DFT results

- amorphous InGaZnO4 (cooled at 270 K/ps), In atom (neighbours O at 2.16, 2.20, 2.21, 2.28 and 2.47 Å; H at 1.73 Å; nearest metal Zn at 2.81 Å; 1.73 Å from the defect) at an O vacancy holding two H (charge 0; as two H on metals; the missing O was bonded to 1 In, 1 Ga and 2 Zn; nearest metals Ga at 1.9 Å, Zn at 2.1 Å, Zn at 3.1 Å, In at 3.3 Å and In at 3.4 Å): LAK ΔSCF on r²SCAN geometries (remark: not checked against measurements; a learned potential made the glass; includes a lasting rearrangement of the glass) In 3d chemical shift in binding energy, referenced to the average of all In sites in the defect-free film -0.11 eV